When VBN2 (space group P-6m2) is calculated with rVV10 (remark: not the ground state), the calculated band-gap energy is 0.0 eV.

We ran GGA-PBE on ZnMg2O3 (space group P-3m1) (under uniaxial strain of +1% in the [0001] direction) and found that its average lateral strain is -0.192 %.

We ran LDA (VWN) on MgHgZnS3 (space group P3m1) and found that its calculated band-gap energy is 0.0 eV.

When Sn2Rb2O5 (space group P4/mmm) is calculated with GGA-PBEsol, the bulk modulus K is 83 GPa.

We ran GGA-PBEsol on NaKI2 (space group R-3m) ((0001) plane strained biaxially by -1.5%) (remark: without LO-TO splitting) and found that its top zone-centre optical mode is 155 cm⁻¹.

We ran rev-vdW-DF2 on Ga3B3N5As (space group P3m1) and found that its V/N is 10 Å^3/atom.

We ran PET-OMAD-S+D3(BJ) (machine-learned potential) on Zn4MgS5 (space group R3m) ((0001) plane strained biaxially by +2%) and found that its V/N is 20 Å^3/atom.

We ran GGA-PBE on a sheet of Sn3CaO4 (remark: doubtful) and found that its EA is 1.9 eV.

When Ni2PdPtSi4 (space group Pm) (under uniaxial strain of +2.25% in the [010] direction) is calculated with r²SCAN, the electronic density of states near the Fermi level (within about 0.2 eV) is 0.215 states/eV per atom.

When Ba (space group Fm-3m) is calculated with PBEsol+D3(BJ), the electronic density of states near the Fermi level (within about 0.4 eV) is 1.621 states/eV per atom, the Hill shear modulus is 5.82 GPa, the Hill Young's modulus EH is 14.15 GPa, the E − E_bcc is 13.77 meV atom⁻¹ and the VRH Poisson's ratio is 0.216. In the lab, Ba (Im-3m) shows a shear modulus of 5 GPa. In the lab, Ba (bcc (A2), Im-3m) shows a Young's modulus of 12.85 GPa (298 K) and a Poisson's ratio of 0.276.

When WTiSi4 (space group Amm2) is calculated with MACE-MPA-0 (machine-learned potential) (remark: doubtful: it relaxed to a cell whose proportions differ from the given one's by over 8%), the softest optical mode frequency at q = 0 (negative if unstable) is 95.57 cm⁻¹.

When PtPdTeSe3 (space group Pc) (+3% biaxial strain in the (001) plane) is calculated with rev-vdW-DF2, the electronic density of states near the Fermi level (within about 0.4 eV) is 0.248 states/eV per atom, the strain energy is 12.81 meV atom⁻¹ and the mean in-plane stress (negative in compression) is 2.887 GPa.